Calculated properties

Fe₂GeSi in P4/mmm by HSE06 => near-Fermi-level density of states (DOS, window half-width ≈ 0.2 eV) 0.092 states/eV per atom
Mg₄PdAl in I422, (1 0 0) surface, 6.7 Å film by r2SCAN (remark: doubtful) => near-Fermi-level density of states (DOS, window half-width ≈ 0.2 eV) 0.409 states/eV per atom